Calculated properties

Crystal & Case & Functional & Remark & Result \\
\hline
V_Si near the Si$_{3}$N$_{4}$/Si(111) interface & 4-fold Si-coordinated site in Si, 3.7 Å away from interface 1, E$_{F}$ = E$_{V}$(Si), μ from elemental Si & DFT-HSE06 & one site in one model; not checked against measurements & E$_{f}$ (q = +2) 2.37 eV \\
shorted FeCAP made of (001)-oriented Pca21 Hf$_{0.5}$Zr$_{0.5}$O$_{2}$ and (111)-oriented, titanium-terminated TiN electrodes & 8 cation planes thick, ordered alloy, rock-salt TiN strained to fit the film, abrupt single-domain model, polarization counted from cubic fluorite, with 1/2 O removed and 1/2 N added for each outermost cation at its top interface, polarized away from the top interface & LDA on r2SCAN+rVV10 geometries & not checked against measurements; the film became distorted at an interface & electric field across the film thickness (negative when opposing the polarisation) -3.6 MV/cm \\
OH-terminated α-cristobalite SiO$_{2}$(101) with 4.9 single Si-OH groups per nm² & band of the torsion of OH bonded to Ta (mixed with the Ta-O stretch of OH bonded to Ta; the higher in wavenumber of 2 such; one mode per cell) at the reacting site before the step Ta-O-H* + HfCl4 → Ta-O-HfCl3* + HCl (earlier: TaCl5 binds at O-H and loses Cl as HCl, then H2O replaces the grafted group's Cl with OH, releasing HCl (four times)), cell covering 1.6 square nanometres & r2SCAN+rVV10 & less sure, as it couples to atoms that were held & weight of the assigned motion in the band 52 % \\
AlSb (F-43m) with Si on 6.25% of the Al sites (1.1×10²¹ cm⁻³) & periodic array of neutral dopants, at the undoped r2SCAN+rVV10 lattice, no spin-orbit coupling & TASK on r2SCAN geometries & not checked against measurements & calculated center of gravity of the majority-spin in-gap impurity band relative to the valence-band maximum 1.79 eV; calculated in-gap impurity band minimum above the VBM (majority spin) 1.37 eV; calculated energy above E$_{v}$ of the top of the majority-spin impurity band in the band gap 1.92 eV; fractional occupation of the majority-spin impurity band in the band gap 91 %; Si site-projected character of the majority-spin impurity band (IB) within the bandgap 20 %; combined contribution of the sites adjacent to the Si dopant to the spin-majority defect band in the gap 48 % \\